DFT results

At the r2SCAN+rVV10 level, the ligand transfer F* + CCl4 → Cl* + CFCl3, which hands Cl to a top Si atom (originally bonded to 3 O and 1 F) on α-cristobalite SiO2(101) with 4.9 F per nm² (1.63 nm² cell) (remark: not checked against measurements) shows an adsorption energy before reaction (negative if bound) of -0.37 eV, a reaction energy (from the separated reactants to the separated products) of 0.28 eV, a reaction energy (from the separated reactants to the adsorbed products, before desorption) of -0.08 eV and a desorption energy of the gaseous product of 0.36 eV.
According to RPBE//r2SCAN+rVV10, the etch step (*Ge)(*GeH)GeF2 + HCl(g) → (*GeH)GeClF2 + *GeH (HCl breaking the Ge-Ge back bond; once the site has reacted with 1 HF) on hydrogen-terminated germanium (110) with one Ge-H bond per top-layer atom (computational cell spanning 1.36 nm² in the surface plane) (remark: not checked against measurements) has an adsorption energy before reaction (negative if bound) of 0.01 eV and a reaction energy (from the separated reactants to the product) of -0.57 eV.
At the HSE06-D3(BJ)//r2SCAN+rVV10 with a ωB97M-V cluster correction level, the etch step (*Si)(*SiH)2Si• + COF2(g) → (*Si)(*SiH)2SiF + COF(g) (the dangling bond taking F from COF2) on Si(110), with one H on each top Si atom (1.25 nm² cell) (remark: not checked against measurements) shows an adsorption energy before reaction (negative if bound) of -0.17 eV, a reaction energy (from the separated reactants to the separated products) of -0.51 eV, a reaction energy (from the separated reactants to the adsorbed products, before desorption) of -0.68 eV and a desorption energy of the gaseous product of 0.17 eV.
According to r2SCAN+rVV10, the etch step (*N)2(*NH)SiF + COF2(g) → (*N)2SiF2 + *NH(COF) (COF2 breaking the Si-N back bond (to *NH)) on amorphous Si3N4 surface bearing 4.3 fluorine atoms and 4.3 NH groups per square nanometer (at the Si atom initially bonded to one F (1.59 Å) and three N (1.69, 1.80, 1.84 Å), 1.69 Å bond cleaved, 1.16 nm² surface cell) (remark: not checked against measurements; one patch of a glass that a learned potential made; one site of one small amorphous model; the surface is metastable, as it has a lower form) has an adsorption energy before reaction (negative if bound) of -0.43 eV.
At the rev-vdW-DF2//r2SCAN+rVV10 level, the ligand transfer F* + AlCl(CH3)2 → CH3* + AlFCl(CH3), which hands CH3 to a top Zr atom (originally bonded to 5 F and 3 O; already with 2 CH3 in place of as many F) on fluorinated monoclinic ZrO2(-111), with 18.0 F per nm² (1.33 nm² cell) (remark: not checked against measurements; the starting surface has a lower form; the surface is metastable, as it has a lower form) shows an adsorption energy before reaction (negative if bound) of -1.13 eV.